First-principles data

According to r2SCAN, Fe₃Ga₄ [C2/m] (T = 300 K) (remark: metallic, and in good metals electrons carry most of the heat; the lattice part leaves out scattering by electrons, so may be too high) has a lattice contribution to the thermal conductivity of 2.2 W/(m·K), a κL (isotopically pure) of 2.2 W/(m·K), a lattice thermal conductivity of a polycrystal with 100 nm grains of 1.7 W/(m·K), a lattice thermal diffusivity (D_lat) of 0.78 mm²/s, a constant-volume volumetric heat capacity ρc_v of 2.83 MJ/(m³ K) and a heat-capacity-weighted mean anharmonic linewidth relative to frequency (%) of 2.1.
According to r2SCAN, CuSc₅S₈ [F4̄3m] (remark: without LO-TO splitting) has a highest-frequency Γ mode without LO–TO splitting of 380 1/cm.